Calculations on the removal of one surface atom as AlF(g) on bare Al(110) following fluorine adsorption, 4.4 × 10¹⁴ cm⁻² F added (0.90 nm² cell) with RPBE//r2SCAN+rVV10 (remark: not checked against measurements; a rebuilt layer, which a real surface needn't reach; an upper bound) yield a removal energy of the most easily removed site found, with surface species providing any ligands of 1.92 eV. With r2SCAN+rVV10, we obtain for the removal of one surface atom as SiH3(g) on initially clean Si(111)-(2×2) adatom–rest-atom surface after adsorption of 11.7 H atoms per nm² (1.53 nm² cell) (remark: not checked against measurements; a rebuilt layer, which a real surface needn't reach; an upper bound) a removal energy of the most easily removed site found, with surface species providing any ligands of 3.01 eV. Calculations on the removal of one surface atom as H2O(g) on hydroxylated m-HfO$_2$(001) (7.6 bridging OH/nm²) after adsorption of 5.7 HCl/nm² (1.05 nm² cell) with rev-vdW-DF2//r2SCAN+rVV10 (remark: not checked against measurements; a rebuilt layer, which a real surface needn't reach; an upper bound) yield a removal energy of the most easily removed site found, with surface species providing any ligands of 1.01 eV. With rev-vdW-DF2//r2SCAN+rVV10, we obtain for the removal of one surface atom as GeH2(g) on Si$_{0.5}$Ge$_{0.5}$(100)-(2×1) with one H per dimer atom, after taking up 3.3 HF per nm² (1.23 nm² cell) (remark: not checked against measurements; a rebuilt layer, which a real surface needn't reach; an upper bound; one random arrangement of the alloy) a removal energy of the most easily removed site found, with surface species providing any ligands of 2.67 eV.